DFT results

Compound  Space group  Functional  Energy relative to the P21/c phase [meV/atom]
Sr2GeO4  Ama2  PBEsol  51.64